Computed values

With PBEsol on HSE06 geometries, we obtain for an Al vacancy next to a N atom occupying an O lattice site in theta-Al₂O₃ in C2/m (charge 0, spin 1, on the Al site with 4 O at a mean 1.77 Å and the O site with 3 Al at a mean 1.83 Å, about Cs symmetry) a net spin on all the Al atoms of 0.08 electrons, a net spin on all the N atoms of 1.30 electrons and a net spin on all the O atoms of 0.62 electrons. With HSE, we obtain for an interstitial H atom next to a Ca atom occupying an Al lattice site in w-AlN (defect charge +1, electron spin 1/2, point symmetry ~C1) a net spin on all the Al atoms of 0.00 electrons, a net spin on all the Ca atoms of 0.05 electrons, a net spin on all the H atoms of 0.00 electrons and a net spin on all the N atoms of 0.95 electrons.